DFT results

With one-shot HSE06 on r²SCAN+rVV10 orbitals and geometries, we obtain for a substrate-free ZrO2 film 3 cation layers thick, cut parallel to the (101) plane of the non-polar Pbcn crystal (orientation given in the axes of a 5.0 × 5.6 × 5.2 Å cell, both faces clean) (remark: not checked against measurements; the Pbcn crystal isn't quite a minimum; the film left that phase as it relaxed, and what it became depends on the search; the k-mesh can miss a band edge) an E_vac − E_VBM at the surface with the higher E_vac of 7.76 eV, an ionisation energy I measured to the lower of the slab's two vacuum levels of 7.70 eV, an EEA on the high-vacuum-level side of the film of 2.24 eV, a χ (surface with lower E_vac) of 2.18 eV and a calculated band gap (counting any surface states) of 5.52 eV. With r²SCAN+rVV10, we obtain for a free-standing (111) film of 5 cation layers cut from monoclinic (P21/c) Hf0.5Zr0.5O2 (Hf and Zr in alternate planes, with 4 × (O replaced by 2 F) on each face per 49 Å² cell) (remark: not checked against measurements; the k-mesh can miss a band edge) an E_vac − E_VBM at the surface with the higher E_vac of 9.90 eV, an ionisation energy I measured to the lower of the slab's two vacuum levels of 9.70 eV, an EEA on the high-vacuum-level side of the film of 5.51 eV, a χ (surface with lower E_vac) of 5.31 eV and a calculated band gap (counting any surface states) of 4.39 eV. With r²SCAN+rVV10, we obtain for an unsupported (111) nanosheet comprising 8 cationic layers of orthorhombic Pca21-HfO2 (bulk P along [001], H2O surface density of 4 per 45 Å² on each of the two faces) (remark: not checked against measurements; some molecules are loosely bound and turn easily; sensitive to the arrangement of H; the k-mesh can miss a band edge) an ionization energy at the positive polar face of 2.86 eV, an ionization energy of the negative polar surface of 6.04 eV, an electron affinity χ of the positively poled surface of 0.93 eV, an electron affinity χ of the negatively poled surface of 4.11 eV and a calculated band gap (counting any surface states) of 1.93 eV.